Computed values

| Compound | Symmetry | Case | Method | Density of states within about 0.4 eV of the Fermi level [states/eV per atom] |
|---|---|---|---|---|
| Sc6ZnSb2 | P-62m | - | HSE | 0.743 |
| orthorhombic Ca<sub>2</sub>Ga<sub>6</sub>SiGe | Amm2 | - | MS0 | 0.270 |
| tetragonal trititanium aluminide (Ti<sub>3</sub>Al) | I4/mmm | - | GGA-PBEsol | 1.084 |
| SrRhIrGe2 | I-4m2 | neutral Rh vacancy, 25-atom cell | HSEsol | 0.246 |